Simulation summary

With DFT-r2SCAN, we obtain for N on O's site in amorphous InGaZnO4 (cooled at 3 K/ps) (at an O site originally bonded to Ga at 1.84 Å, In at 2.06 Å, In at 2.12 Å) (remark: a learned potential made the glass; not checked against measurements, and a related check on crystals missed; a single hole may be bound too weakly; one site in one model) an effective correlation energy U of 0.38 eV.